Computed values

## gaseous ScCl(NHMe), name: chloro(methylamido)scandium
ωB97M-V//ωB97X-D3(BJ) results
remark: not checked against measurements
AIE: 6.16 eV

## gaseous GaH2I, name: dihydridoiodogallium
CCSD(T)//ωB97X-D3(BJ) results
remark: not checked against measurements
AIE: 9.27 eV
EA (adiabatic): 0.95 eV